| Formula | Symmetry | Theory | Elastic Debye temperature θ_D [K] |
|---|---|---|---|
| ZnAlAsS | R3m, no. 160 | PBEsol | 368.2 |
| ScHfTi2N4 | P2/m | PBEsol | 748.4 |
| strontium yttrium silver selenide SrYAgSe3 | Cmcm, no. 63 | PBEsol | 188.1 |
| intermetallic CdLaYAl | F-43m, no. 216 | PBEsol | 254.7 |
| Mg3CdSTe3 | R3m, no. 160 | PBEsol | 192.6 |
| magnesium cadmium zinc selenide MgCdZn2Se4 | P3m1, no. 156 | PBEsol | 228.7 |
| intermetallic WRuIr2 | P4/mmm, no. 123 | PBEsol | 474.3 |
| Rb4TlF5 | I4 | PBEsol | 198.3 |